Simulation summary

With HSE06 with spin-orbit coupling, we obtain for tetragonal potassium gallium telluride (KGaTe$_2$) (space group No. 122) a minimum direct gap minus fundamental gap from HSE06 with spin-orbit coupling of 0.00 eV and a SOC-induced band gap narrowing (HSE06) of 0.15 eV.

With DFT (r2SCAN), we obtain for the (10$\bar{1}$1) surface of hexagonal tantalum cobalt silicide (Ta$_2$Co$_3$Si) (space group No. 194) an E$_{surf}$ of 2.9 J/m2.

Calculations on tetragonal intermetallic Ta$_2$Ru(116) (space group No. 139) with DFT (PBEsol) yield a workfunction of 4.1 eV.

Calculations on cubic intermetallic MoAl$_{12}$ (space group No. 204) with linear response in r²SCAN yield an electron-phonon coupling constant λ of 0.30.

With DFT (r2SCAN), we obtain for cubic mercury indium oxide (HgIn$_2$O$_4$) (space group No. 227) a formation energy from the elements of -1.4 eV atom⁻¹.

Calculations on BaMg2(PO4)2 (space group R-3) with Boltzmann equation in r²SCAN yield a Wigner coherence term as a fraction of the total lattice thermal conductivity at room temperature (r2SCAN, Boltzmann transport) of 6.84 %, a κ$_L$,max/κ$_L$,min at room temperature (r2SCAN, BTE) of 2.63, a lattice thermal conductivity along the least conductive direction at room temperature (BTE, r2SCAN) of 2.23 W m-1 K-1, an average relative linewidth ⟨Γ/ω⟩ at room temperature from the r2SCAN phonon Boltzmann equation of 1.78 % and an average lattice thermal conductivity at room temperature (r2SCAN) of 4.65 W m-1 K-1.

With hybrid DFT (HSE06), we obtain for stannite Cu$_2$HgGeTe$_4$ a formation energy from the elements of -0.2 eV atom⁻¹.

Calculations on tetragonal niobium silicide (Nb$_3$Si$_2$) (space group No. 127) with r²SCAN, for the best-conducting or the mean polarisation (remark: above a zero of ε1 at 1.26 eV that is too damped to count) yield a first plasmon energy E$_p$ (best-conducting or mean polarisation) of 20.17 eV.

With DFT (r2SCAN), we obtain for the (312) surface of Ti5GeSi2 (space group Cmcm) a workfunction of 4.0 eV.

With DFT (r2SCAN), we obtain for monoclinic barium strontium cobalt nitride (BaSrCoN$_2$) (space group No. 12) a volume of 19 Å3/atom.

With hybrid DFT (HSE06), we obtain for rhombohedral GaAlAsP (space group No. 160) a phonon thermal conductivity along a at room temperature from the BTE with HSE06 force constants of 53.05 W m-1 K-1, a lattice contribution to the thermal conductivity along b at room temperature (Boltzmann transport, HSE06 hybrid functional) of 53.05 W m-1 K-1, a κ$_L$,c (300 K, BTE, HSE06) of 46.88 W m-1 K-1, a Λ$_{50}$ at room temperature (phonon BTE, HSE06) of 290.2 nm, a mean lattice contribution to the thermal conductivity at room temperature with all elements monoisotopic (Boltzmann equation, HSE06) of 52.38 W m-1 K-1 and a fraction of the scattering of heat-carrying phonons arising from four-phonon (4ph) processes in an HSE06 Boltzmann transport calculation at room temperature of 8.2 %.

With hybrid DFT (HSE06), we obtain for TlPrTe2 (space group R-3m) a HSE06 BTE lattice thermal conductivity κ$_L$ in the best-conducting direction at room temperature of 0.93 W m-1 K-1.